First-principles data

DFT (PBEsol) predicts that intermetallic YCuGa5 [P4/mmm] (remark: without LO-TO splitting) has a highest phonon wavenumber at q = 0 (without LO–TO splitting) of 228 cm^-1.
PET-OMat-S (machine-learned potential) gives awaruite (FeNi3) (remark: without LO-TO splitting) a highest phonon wavenumber at q = 0 (without LO–TO splitting) of 278 cm^-1.